compound, space group, system, functional, result
Mg2LaSi2, #139, -, HSE, density of states within about 0.4 eV of the Fermi level 0.368 states/eV per atom
MnHgC4N4Se4, #1, -, LDA, largest spin moment on one atom 4.588 μB
Hf3CN2, #2, "N(C)^× center, 24-atom supercell, elemental reference states", r²SCAN, defect formation energy -1.36 eV
InAl3Sb4, Cm, "(010) surface, 8.9 Å film", r²SCAN, electron affinity 3.99 eV